Simulation summary

| compound | symmetry | functional | result |
|---|---|---|---|
| RuCo7 | Pmmm | GAM | near-Fermi-level density of states (DOS, window half-width ≈ 0.2 eV) 1.197 states/eV per atom; spin polarization ratio near the Fermi energy -63.85 %; maximum atom-resolved spin moment 1.915 μ_B |
| CdSb2S4 | R-3m | rSCAN | directionally averaged hole effective mass (harmonic mean) 1.247 m0 |